Calculated properties

With PET-OMAD-S (machine-learned potential), we obtain for PbSiP$_2$ (space group I$\bar{4}$2d) (remark: without LO-TO splitting) a highest phonon wavenumber at q = 0 (without LO–TO splitting) of 486 cm-1.
With HSE06 hybrid DFT, we obtain for Pt$_2$Zn$_2$Sn (space group P$\bar{3}$m1) a calculated band-gap energy of 0.00 eV.